First-principles data

According to DFT (r2SCAN), Mo replacing Be in wurtzite BeO has a shortest Mo–O bond length, q = -1 of 2.06 angstrom, a magnitude of the Mo displacement from its lattice site for defect charge -1 of 0.08 angstrom, a shortest Mo–O bond length, q = -2 of 2.10 angstrom, a magnitude of the Mo displacement from its lattice site for defect charge -2 of 0.46 angstrom, a shortest Mo–O bond length, q = -3 of 2.10 angstrom and a magnitude of the Mo displacement from its lattice site for defect charge -3 of 0.42 angstrom.

According to TASK on r2SCAN+rVV10 geometries, a wurtzite AlN(0001) film sandwiched between two Ag(110) electrodes under short-circuit boundary conditions (8 cation planes thick, fcc Ag strained to fit the film, abrupt single-domain model) (remark: the same calculation in r2SCAN+rVV10 missed its lab check; the electrode is strained by up to 7.0%; an electrode reconstructed; includes any change in the interface's bonding) has an electron barrier with polarization pointing away from the electrode minus that with it pointing toward the electrode of 1.61 eV.